DFT results

Fe4Al3B2 in P4/mmm, Pt substituting for Fe (14-fold site), 1 in 16 / DFT-HSE06 / density of states within about 0.4 eV of the Fermi energy 0.089 states/eV per atom